DFT results

Q: What does rev-vdW-DF2 give for Ru(CH2C(CH)CH2) adsorbed on Al-terminated RuAl(100) precovered with 1.9 tmm per nm² (1.07 nm² cell, tmm: trimethylenemethane) (remark: this method missed its lab check on clean surfaces)?
A: The formation energy, ΔE_form, using solid Ru, CH4 gas and H2 gas as references is 4.77 eV and the shift in adsorption energy vs. the clean surface (positive if weaker) is -0.18 eV.

Task: estimate the optB88-vdW//rev-vdW-DF2 result for SiH2Br adsorbate on NbSi2(10-12), Si-terminated (remark: the same calculation in rev-vdW-DF2 missed its lab check; some starts fell apart, so it may be short-lived).
Answer: formation energy referenced to gas-phase SiH4, HBr and H2 -1.65 eV

Task: estimate the DD-PBE0 result for interstitial F in amorphous InGaZnO4 (cooled at 270 K/ps) (at a site where it rests at charge -1 as a fluoride ion, with F bonded to Zn at 2.05 Å, Ga at 2.16 Å, In at 2.25 Å, Fermi level at the conduction band minimum, against ½F2) (remark: a learned potential made the glass; not checked against measurements; one site in one model).
Answer: E^f (q = -1) -4.28 eV

Q: What does DD-PBE0 give for a peroxide O-O dimer (self-trapped holes, defect charge +2) in amorphous In-Zn-O (5:1 In:Zn) (on atoms within a few Å of an O site at the top of the valence band, originally bonded to Zn at 1.97 Å, Zn at 1.98 Å, In at 2.18 Å, Zn at 2.19 Å, In at 2.61 Å, Fermi level at the conduction band minimum, against the perfect film) (remark: a learned potential made the glass; not checked against measurements, and a related check on crystals missed; one site in one model)?
A: The E^f (q = +2) is 2.41 eV.

Q: What does rev-vdW-DF2 give for BI2/Cu(111) (remark: this method missed its lab check; some starts fell apart, so it may be short-lived)?
A: The formation energy referenced to gas-phase HI, BH3 and H2 is -2.28 eV.

Task: estimate the HSE result for a-Al2O3/a-SiO2 interface with a nearby oxygen vacancy (5.2 Å deep in amorphous Al2O3 measured from interface 1, site bonded to 4 Al atoms, Fermi level at its own VBM, O2 molecules as reservoir) (remark: one site in one model; includes a wider rearrangement of the stack; not converged with the cell's size; not checked against measurements).
Answer: defect formation energy E_f for q = +1 2.93 eV

Task: estimate the RPBE//rev-vdW-DF2 result for Co(CO)3(ads) on CoSi2(111) with Si termination and a precoverage of 16.1 Si/nm² (supercell area of 1.12 nm²) (remark: the same calculation in rev-vdW-DF2 missed its lab check on clean surfaces).
Answer: ΔE_form (ref. Co(s), CH4(g), H2O(g), H2(g)) 6.01 eV

Task: estimate the r2SCAN+rVV10//rev-vdW-DF2 result for SiH3SiH adsorbed on Si-terminated IrSi(011) (axes b < a < c) (remark: the same calculation in rev-vdW-DF2 missed its lab check; some starts fell apart, so it may be short-lived).
Answer: formation energy relative to SiH4(g) and H2(g) -1.62 eV

Task: estimate the RPBE//rev-vdW-DF2 result for Mo(N(CH3)2)2(NH3) adsorbed on Mo/N-terminated β-Mo2N(001) (remark: the same calculation in rev-vdW-DF2 missed its lab check).
Answer: ΔE_form (ref. Mo(s), CH4(g), NH3(g), H2(g)) 4.20 eV

Task: estimate the rev-vdW-DF2 result for CH3N(CH3)CH2CHN(CH3)CH3 adsorbate on NiSi2(111), Si-terminated (remark: this method missed its lab check).
Answer: formation energy referenced to gas-phase CH4, NH3 and H2 4.74 eV

Q: What does HSE06 (relaxed in HSE06) give for nitrogen incorporated in place of oxygen in an amorphous oxide of In, Ga and Zn in the atomic ratio 4:2:3 (O site with O–In bonds of 2.07, 2.10 and 2.17 Å before defect formation, εF at the CBM, μ = ½E(N2) and ½E(O2)) (remark: a learned potential made the glass; not checked against measurements, and a related check on crystals missed; one site in one model)?
A: The E^f (q = +1) is 5.30 eV, the E^f (q = 0) is 4.67 eV and the E^f (q = -1) is 4.32 eV.

Task: estimate the optB88-vdW//rev-vdW-DF2 result for SiH3SiH2 adsorbed on Mo(111) (remark: the same calculation in rev-vdW-DF2 missed its lab check; some starts fell apart, so it may be short-lived).
Answer: formation energy relative to SiH4(g) and H2(g) -2.65 eV

Task: estimate the optB88-vdW//rev-vdW-DF2 result for Ta(NH2)(HI)/ε-TaN(10-11) (N-terminated surface) (remark: the same calculation in rev-vdW-DF2 missed its lab check).
Answer: ΔE_form (ref. Ta(s), HI(g), NH3(g), H2(g)) -1.61 eV

Q: What does r2SCAN+rVV10//rev-vdW-DF2 give for cyclo[CH(SiI)CHCHCHCH](ads) on Si-terminated MoSi2(10-11) (hexagonal phase) (remark: the same calculation in rev-vdW-DF2 missed its lab check)?
A: The E_f (vs. HI(g), SiH4(g), CH4(g), H2(g)) is 3.68 eV.

Q: What does optB88-vdW//rev-vdW-DF2 give for CHCHC(CHC)CHC/Ni(111) (remark: the same calculation in rev-vdW-DF2 missed its lab check)?
A: The formation energy relative to CH4(g) and H2(g) is 8.25 eV.

Q: What does HISS give for (N2)_i in amorphous In–Ga–Zn–O (In:Ga:Zn = 2:3:1) (void-adjacent site where it sits as molecular N2 in charge state 0, one N bonded to In at 2.53 Å and the other to no metal, EF at the CBM, relative to N2 gas) (remark: a learned potential made the glass; not checked against measurements; without dispersion; one site in one model)?
A: The E^f (q = 0) is 1.54 eV.